DFT results

BLYP predicts that the (110) surface of cubic HfRu₂Ge [Fm-3m] (film thickness 8.8 Å) has a vacuum work function of 3.64 eV.
SOGGA predicts that sulfur at the selenium position in a sheet of CoSe (1 of 18 replaced) has a vacuum work function of 4.35 eV.
HSE06 gives the (010) surface of orthorhombic TaRhGe [Pnma] (film thickness 7.7 Å) a vacuum work function of 4.74 eV.
LDA gives the (0001) surface of Ag6Al [R-3] (4.7 Å film) a vacuum work function of 4.74 eV.
GGA-PBEsol gives a (001) film of MgHf₄N₅ (slab thickness ca. 9 Å, Miller indices {100} referred to the underlying cubic lattice) a vacuum work function of 2.02 eV.
BEEF-vdW predicts that the (100) surface of Ni4Au3 [I4/mmm] (6.9 Å film) has a vacuum work function of 4.99 eV.
r²SCAN predicts that the (001) surface of Ti2Rh3 [I4/mmm] (22.4 Å film) has a vacuum work function of 4.24 eV.
HSE06 gives the (100) surface of triclinic Pt₄Cu₅Ge [P-1] (film thickness 8.5 Å) a vacuum work function of 4.86 eV.